Within r2SCAN+rVV10, the reaction MoOCl4 → MoOCl3* + Cl* (dissociative adsorption) on bare Pt(111) facet (slab model with a 1.07 nm² lateral cell) (remark: its electronic state is in doubt; the saddle covers only a later part of the step) is found to have a Bader charge of the reacting Mo atom at the transition state of 2.06 e and a Bader charge of the reacting Cl atom at the transition state of -0.38 e.